With HSE06 (relaxed in HSE06), we obtain for amorphous In-Ga-O (In:Ga = 1:1) containing one interstitial O2 molecule (site by a void, relaxed structure for q = 0: triplet O2, zero metal coordination on each O) (remark: a learned potential made the glass; not checked against measurements, and a related check on crystals missed; one site in one model; includes a lasting rearrangement of the glass) an effective correlation energy U of -0.76 eV. With HSE06, we obtain for tin at the aluminum position in corundum (aluminum(III) oxide) (charge 0, spin 1/2, about C3 symmetry, nucleus: O with 4 Al at 1.82 to 2.00 Å, 4.21 Å from the atom with the most spin, mean of 3 alike) (remark: this charge is never the stable one) a smallest-magnitude principal value of the ¹⁷O hyperfine tensor of -6.31 MHz, an intermediate-magnitude principal value of the ¹⁷O hyperfine tensor of -6.37 MHz, a principal component of A(¹⁷O) with the largest absolute value of -9.07 MHz and a core spin-polarisation contribution to A_iso(¹⁷O) of 0.52 MHz. Calculations on the reaction Et* + H* → C2H6 (ligand's removal by adsorbed hydrogen; following C2H6 → Et* + H*) on bare Ru(0001) facet (in-plane supercell area 1.01 nm²) with r2SCAN+rVV10 (remark: not checked against measurements) yield an activation energy E_a of 0.96 eV and a reverse barrier from the adsorbed products of 0.60 eV. With ωB97X-D3(BJ), we obtain for the transition state of the gas-phase silylation Rh(C2H4)2Cp + SiH4 → Rh(C2H4)2(SiH3) + CpH (singlet path, step 1 of 2) a length of the Rh–C bond that is cleaved in the reaction of 2.26 Å, a Mayer bond order of the Rh–C bond broken in the reaction of 1.41, a length of the H–Si bond that is cleaved in the reaction of 1.51 Å, a Mayer bond order of the H–Si bond broken in the reaction of 0.81, a d(Rh–Si) for the bond formed by the reaction of 2.85 Å and a Rh-Si Mayer bond order (bond formed by the reaction) of 0.23. Calculations on the H3O⁺-promoted hydrolysis of the Si–N bond of the Si3N4 model cluster Si(NHSiH3)(NH2)2-NH2 in water (1 M etchant, 3 more waters treated explicitly, associative channel) with PBE0-D3(BJ)/SMD//B3LYP-D4 (remark: this method missed its lab check; in ωB97M-V/SMD it lies below a neighboring minimum, so is no barrier from that side) yield a Gibbs free energy of the second transition state (H transfer) relative to the separated reactants at 25 °C of -19.1 kJ mol⁻¹ and a Gibbs free energy of TS3 (2 H transfers) relative to the separated reactants at 25 °C of -12.3 kJ mol⁻¹. Calculations on N(CH3)2* on Hf/N-terminated HfN(100) with RPBE//rev-vdW-DF2 (remark: the same calculation in rev-vdW-DF2 missed its lab check; the program warned about an electronic state) yield a formation energy referenced to gas-phase CH4, NH3 and H2 of 1.51 eV. Calculations on the gas-phase ion-pair formation e⁻ + tBuCOOH → (CH3)3CCO⁺ + OH⁻ + e⁻ (parent molecule: pivalic acid) with B2GP-PLYP-D3(BJ)//ωB97X-D3(BJ) (remark: not checked against measurements) yield a minimum energy thermochemically required for the reaction at 0 K of 9.18 eV. With LC-ωPBE-D3(BJ)/SMD//B3LYP-D4, we obtain for H2SO4-mediated Si–N bond cleavage in the Si(NH2)2(OH)-NHSiH3 cluster model of SiN_x in water (associative reaction path, 1 M etchant as a preformed complex, 3 added explicit waters) (remark: this method missed its lab check) a Gibbs free energy of association of the separated reactants into the reactant complex at 25 °C of -33.0 kJ mol⁻¹, a free energy of TS1 (Si–O formation with H transfer) relative to the isolated reactants at 25 °C of -22.3 kJ mol⁻¹, a Gibbs energy change from the separated reactants to the first intermediate (adduct) at 25 °C of -85.6 kJ mol⁻¹, a free energy of the second transition state (formation of the Si–O bond) relative to the isolated reactants at 25 °C of -57.7 kJ mol⁻¹, a G(INT2, adduct) − G(separated reactants) at 25 °C of -75.5 kJ mol⁻¹ and a relative Gibbs energy of TS3 (Si-O scission and H transfer, 25 °C, separated reactants = 0) of -62.7 kJ mol⁻¹. Calculations on interstitial Ru in monoclinic HfO2 (space group P21/c) (charge +2, spin 1, about Ci symmetry, nucleus: Ru with 4 O at 2.00 Å and 2 Hf at 2.56 to 2.57 Å, part of the defect and with the most spin) with DD-PBE0 on HSE06 geometries (remark: the ground state is unsure) yield a spin density integrated over the atom's Voronoi cell of 1.628 electrons. With PBEsol on r2SCAN geometries, we obtain for slip by 1/3[2-1-10] on (01-10) in TaSi2 (space group P6222) (between atomic planes 0.66 Å apart) (remark: not checked against measurements) a γ_usf with in-plane atomic positions held fixed and relaxation along the plane normal of 3026 mJ/m². Calculations on Ni/TiN(100) (single adatom, bare surface) with transition-state theory on RPBE with r2SCAN+rVV10's prefactor (remark: the same calculation in r2SCAN+rVV10 missed its lab check on barriers; the program warned about an electronic state) yield a hopping rate per path in the easiest direction at 25 °C of 130000 s⁻¹, a hopping rate per path in the easiest direction at 100 °C of 3.2e+06 s⁻¹, a hopping rate per path in the easiest direction at 250 °C of 1.3e+08 s⁻¹ and a hopping rate per path in the easiest direction at 400 °C of 1e+09 s⁻¹. Calculations on H on Se's site in free-standing monolayer 1T-HfSe2 with HSE06 (remark: a shallow level, mostly set by the cell's size; depends on the cell's size; such values missed their lab check) yield a (+/0) defect level above the top of the valence band of 1.14 eV, a (+/0) defect level below the bottom of the conduction band of 0.22 eV and a vacuum-referenced (+1/0) charge transition level of -5.00 eV. Calculations on a defect pair of fluorine at an interstitial site and hydrogen at an interstitial site in indium gallium zinc oxide (space group P2/m, no. 10) (Ga and Zn ordered in rows, charge +1, spin 1/2, about C1 symmetry, nucleus: Ga with 5 O at 1.88 to 2.07 Å, 1.91 Å from the atom with the most spin) with r2SCAN on HSE06 geometries (remark: a lower, rearranged state exists) yield a C_Q(⁶⁹Ga) of 11.9 MHz and a spin density integrated over the atom's Voronoi cell of -0.010 electrons. Calculations on silicon impurity at the CSL Σ5 (310)[001] symmetric tilt boundary in fcc copper (Cu-site substitution at the loosest site, GB area per solute 0.81 nm²) with r²SCAN (remark: this method missed its lab check) yield a segregation energy ΔE_seg from a bulk Cu substitutional site (negative if bound) of 0.27 eV. With B2GP-PLYP-D3(BJ)//ωB97X-D3(BJ), we obtain for the gas-phase DI process e⁻ + Mo(C6H6)(CO)2 → 2e⁻ + Mo(C6H6)(CO)⁺ + CO (remark: not checked against measurements) a minimum energy thermochemically required for the reaction at 0 K of 8.80 eV. With DD-PBE0 on HSE06 geometries, we obtain for a defect pair of a vacancy on the silicon sublattice and oxygen at an interstitial site in beta-trisilicon tetranitride (charge +3, spin 1/2, about C1 symmetry, nucleus: Si with 4 N at 1.71 to 1.89 Å, 2.91 Å from the atom with the most spin) (remark: the isotropic part lacks core polarization) a Si-29 contact hyperfine constant of -9.52 MHz and a ²⁹Si dipolar hyperfine coupling T (A∥ = a_iso + 2T) of -2.20 MHz. Calculations on the ligand transfer F* + AlCl(CH3)2 → CH3* + AlFCl(CH3), which hands CH3 to the added Hf atom (originally bonded to 6 F) on HfF4(100) with an extra HfF4 formula unit (1.52 nm² slab cell) with r2SCAN+rVV10 (remark: this method missed its lab check on barriers; a higher saddle may lie on the way; the barrier may be largely the molecule's release from another site) yield an intrinsic activation energy (relative to the adsorbed reactant) of 1.01 eV, a transition state energy with respect to the separated reactants of -0.92 eV, a reverse barrier from the adsorbed products of 0.26 eV and a largest cumulative energy rise from any state to a later one on the reaction and desorption pathway of 2.31 eV. Calculations on the reaction Ti(Cp)* → Ti(cyclo[CCHCHCHCH])* + H* on Si-terminated C49-TiSi2(021) (axes a < c < b) with harmonic transition-state theory on r2SCAN+rVV10//rev-vdW-DF2 (remark: the same calculation in rev-vdW-DF2 missed its lab check on barriers) yield a log10 of the forward rate coefficient in s⁻¹ at 200 °C of -8.0, a log10 of the forward rate coefficient in s⁻¹ at 300 °C of -4.4, a log10 of the forward rate coefficient in s⁻¹ at 400 °C of -1.9 and a log10 of the reverse rate coefficient in s⁻¹ per surface site at 300 °C, for unit coverages of the reacting species of -2.3. Calculations on the reaction Al(CH3CH(CH2)CH3)F2* → AlF2* + CH3CH(CH2)CH3* on Al/Co-terminated CoAl(110) with harmonic transition-state theory on RPBE//rev-vdW-DF2 (remark: an earlier saddle may be higher; no saddle was found on the path) yield a log10 of the forward rate coefficient in s⁻¹ at 200 °C of 9.3, a log10 of the forward rate coefficient in s⁻¹ at 300 °C of 10.1, a log10 of the forward rate coefficient in s⁻¹ at 400 °C of 10.6, a log10 of the reverse rate coefficient in s⁻¹ per surface site at 300 °C, for unit coverages of the reacting species of 8.0 and a log10 of the reaction probability per gas-surface collision at 300 °C of -2.1. With RPBE//rev-vdW-DF2, we obtain for the reaction Ir(cyclo[C(CHCH3)CHCHCHCH])(cod)* → Ir(cod)* + cyclo[C(CHCH3)CHCHCHCH]* on Al/Ir-terminated IrAl(110) (cod: 1,5-cyclooctadiene) a reaction barrier measured from the adsorbed reactant of 0.08 eV. Calculations on a free pair of neutral indium and gold atoms (state: lowest found, energy reference: free atoms) with scalar-relativistic ωB97M-V (remark: not checked against measurements) yield an interaction energy at a separation of 0.4 Å of 8466.1 eV, an interaction energy at a separation of 0.45 Å of 5899.8 eV, an interaction energy at a separation of 0.5 Å of 4250.0 eV, an interaction energy at a separation of 0.6 Å of 2365.4 eV, an interaction energy at a separation of 0.7 Å of 1364.6 eV and an interaction energy at a separation of 0.8 Å of 808.4 eV. With HISS, we obtain for Cr on Ge's site in diamond-cubic Ge (space group Fd-3m) (net spin 3 μB at charge -1 and 4 μB at charge -2) (remark: this level is far from its measurements; such values missed their lab check) an emission bandwidth at 0 K for electron capture by a center of charge -1 of 0.06 eV. Calculations on a C atom (bonded to H and 2 C; one of 4 alike) of intact adsorbed MgCp2 on clean (110)-oriented RuAl surface (areal coverage of 1.00 per square nanometer) with PBEsol ΔSCF on r2SCAN+rVV10 geometries (remark: its lab check passed, but had no case like this; partly dissociated, with a bond stretched by over 18%; at best metastable, as a reacted form is lower) yield a C 1s core-electron binding energy (CEBE) from E_F on a scale anchored to one measured line of 283.98 eV. With ωB97M-V/C-PCM//B3LYP-D4, we obtain for Si–N scission by HF(aq) at Si(NH2)2-NH in cyclo-Si(NH2)2NH(SiH2NH)3 (Si3N4 cluster model) (1 M etchant, 3 more waters treated explicitly, associative channel) (remark: this method missed its lab check; the change with temperature is unreliable; probably overstates the barrier, as another protonated group would leave first; ωB97M-V's Si-N barriers are far below those from measured etch rates) a base-10 logarithm of the per-bond Eyring rate in s⁻¹ at 80 °C and an etchant concentration of 1 mol L⁻¹ of 4.0.